Calculated properties

| compound | space group | method | result |
|---|---|---|---|
| monoclinic Gd2NiSi2 | C2/m, #12 | PBE | max. atomic moment 7.13 μB; saturation magnetization 1.76 T; magnitude of the spin polarisation of the Fermi-level density of states 21 %; FM stabilisation energy against the most favourable competing order 1 meV per magnetic atom |
| cubic K2Pb2S3 | I213, #199 | r2SCAN+rVV10 | crystallographic density D_x 4.68 g cm⁻³; atomization energy per atom 3.42 eV atom⁻¹ |